First-principles data

r²SCAN+rVV10//rev-vdW-DF2 run on reaction Ru(EtCp)2* + O* → Ru(EtCp)* + cyclo[C(CH2CH3)(O)CHCHCHCH]* on Ru(0001) precovered with 5.0 O per nm², 1.59 nm² surface supercell (remark: the same calculation in rev-vdW-DF2 missed its lab check on clean surfaces' barriers; DFT didn't follow the whole path) finished: activation barrier from the separately adsorbed reactants = 2.31 eV
r²SCAN+rVV10//rev-vdW-DF2 run on reaction MoO2(acac)2* + O* → MoO2(CH3C(O)CHC(CH2)O)(acac)* + OH* on Mo(321), acac: acetylacetonate (remark: the same calculation in rev-vdW-DF2 missed its lab check; the barrier may be far too high, as the path may not begin at the reactant's lowest pose) finished: activation barrier from the separately adsorbed reactants = 1.92 eV
RPBE//rev-vdW-DF2 run on elementary step *RhCl(PF3)2 + *AlH3 → *Rh(PF3)2 + *AlH3Cl on the Rh(111) surface finished: activation barrier from the separately adsorbed reactants = 0.33 eV